Compound & Case & Theory & Remark & Result \\
\hline
InGaZnO₄ in a low-density amorphous state at 4.75 g/cm³ & O atom (bonded to 1 In, 1 Ga and 1 Zn; 2.90 Å from the defect) at an O vacancy holding one H (charge -1; as H on metal; the missing O was bonded to 2 In and 1 Ga; nearest metals Ga at 1.8 Å, In at 2.2 Å, Zn at 2.7 Å, Ga at 3.0 Å and In at 3.2 Å) & LAK on r2SCAN geometries & such values missed their lab check; a learned potential made the glass; it may ionize in a larger cell; metals trap two of the electrons, and in HSE06 such forms are almost never as stable as charge +1 & ¹⁷O C_Q 4.74 MHz \\
amorphous Ga-Zn oxide (Ga:Zn = 1:5) & O atom (bonded to 1 Ga and 3 Zn at 1.86 to 2.22 Å), defect-free, quenched sample 2 & r2SCAN & such values missed their lab check; a learned potential made the glass & ¹⁷O C_Q 3.48 MHz; quadrupolar asymmetry parameter η_Q 0.71 \\